{"formula": "Ba₂CeUO₆", "sg": "C2/m", "xc": "r2SCAN+U", "largest atom-resolved magnetic moment [μ_B]": 0.94, "μ_0M_s [T]": 0.00, "energy gain of the FM state over the most stable alternative spin configuration [meV per magnetic atom]": -3}
{"formula": "CaFeF₆", "sg": "P2₁/c", "xc": "r2SCAN+U", "remark": "the magnetic order is undecided", "largest atom-resolved magnetic moment [μ_B]": 3.28, "μ_0M_s [T]": 0.00, "energy gain of the FM state over the most stable alternative spin configuration [meV per magnetic atom]": 0.0}
{"formula": "Rb₂NiVF₆", "sg": "Fm3̄m", "xc": "r2SCAN", "largest atom-resolved magnetic moment [μ_B]": 2.30, "μ_0M_s [T]": 0.42, "energy gain of the FM state over the most stable alternative spin configuration [meV per magnetic atom]": 7.3}
{"formula": "potassium ferrate(V) (K₃FeO₄)", "sg": "P2₁/m", "xc": "r2SCAN", "largest atom-resolved magnetic moment [μ_B]": 2.07, "μ_0M_s [T]": 0.00, "energy gain of the FM state over the most stable alternative spin configuration [meV per magnetic atom]": -1}
{"formula": "Sr₇Co₂O₁₀", "sg": "Immm", "xc": "r2SCAN", "largest atom-resolved magnetic moment [μ_B]": 2.56, "μ_0M_s [T]": 0.00, "energy gain of the FM state over the most stable alternative spin configuration [meV per magnetic atom]": -136}
{"formula": "NaGd₃F₁₀", "sg": "R3m", "xc": "PBE", "largest atom-resolved magnetic moment [μ_B]": 6.82, "μ_0M_s [T]": 1.29, "energy gain of the FM state over the most stable alternative spin configuration [meV per magnetic atom]": 0.0}
{"formula": "MgNiMnF₆", "sg": "Cm", "xc": "PBE", "largest atom-resolved magnetic moment [μ_B]": 4.15, "μ_0M_s [T]": 0.53, "energy gain of the FM state over the most stable alternative spin configuration [meV per magnetic atom]": -44}
{"formula": "Mn₂HF₃", "sg": "Amm2", "xc": "r2SCAN+U", "largest atom-resolved magnetic moment [μ_B]": 4.07, "μ_0M_s [T]": 0.00, "energy gain of the FM state over the most stable alternative spin configuration [meV per magnetic atom]": -29}
{"formula": "Ni₃Ti₂O₈", "sg": "C2/m", "xc": "r2SCAN+U", "largest atom-resolved magnetic moment [μ_B]": 1.67, "μ_0M_s [T]": 0.00, "energy gain of the FM state over the most stable alternative spin configuration [meV per magnetic atom]": -90}
{"formula": "AuBe5-type ZrNi₅", "sg": "F4̄3m", "xc": "r2SCAN", "largest atom-resolved magnetic moment [μ_B]": 0.70, "μ_0M_s [T]": 0.25, "spin polarization ratio at the Fermi energy (absolute value) [%]": 61, "energy gain of the FM state over the most stable alternative spin configuration [meV per magnetic atom]": 63}
{"formula": "manganese(II) oxide (MnO)", "sg": "Pbca", "xc": "HSE06", "largest atom-resolved magnetic moment [μ_B]": 4.00, "μ_0M_s [T]": 0.00, "energy gain of the FM state over the most stable alternative spin configuration [meV per magnetic atom]": -158, "experiment": "MnO (Fm-3m): ordered moment 4.79 μB (for Mn)"}
{"formula": "TlW₂Cl₇", "sg": "P4₂/mmc", "xc": "r2SCAN+U+rVV10", "largest atom-resolved magnetic moment [μ_B]": 1.89, "μ_0M_s [T]": 0.00, "energy gain of the FM state over the most stable alternative spin configuration [meV per magnetic atom]": -115}